Simulation summary

* MgGeO3 in R3, R3 order with 88% unlike pairs: HSE06 formation energy -2.18 eV per atom [expt.: MgGeO3 (phase not stated): formation enthalpy = -1208.3 kJ/mol, or -2.5046 eV/atom (298 K)]
* NaZn2AlSe4 in Aem2: PET-OMAD-S (machine-learned potential) formation energy -0.77 eV per atom
* Cu2Ge in P4/nmm: SevenNet-l3i5 (machine-learned potential) formation energy 0.03 eV per atom
* VNi5 in C2/m: r2SCAN+rVV10 (remark: doubtful: it includes the strain energy of another functional's geometry) formation energy -0.13 eV per atom
* RuSi2 in P4/mmm: HSE06 (remark: doubtful: it includes the strain energy of another functional's geometry) formation energy -0.55 eV per atom [expt.: RuSi2 (phase not stated): formation enthalpy = -16 kcal/mol (298 K)]
* BaMn2NP in Cmcm: WC (remark: not the ground state; doubtful: it includes the strain energy of another functional's geometry) formation energy -0.55 eV per atom
* C6H14Cl4CoSb2 in P2_1/c: r2SCAN+rVV10 formation energy -0.21 eV per atom
* WAs2 (tungsten diarsenide) in Cmc2_1: LAK (remark: doubtful: it includes the strain energy of another functional's geometry) formation energy 0.11 eV per atom
* SrAu2GaAl in I-4m2: r2SCAN+rVV10 (remark: doubtful: it includes the strain energy of another functional's geometry) formation energy -0.65 eV per atom
* In2GaYN4 in Amm2: PET-OMat-S (machine-learned potential) formation energy -0.41 eV per atom
* MgIr2Sn2 in P4/nmm: OFR2 formation energy -0.13 eV per atom
* Ti2Mo5 in C2/m: r2SCAN formation energy -0.14 eV per atom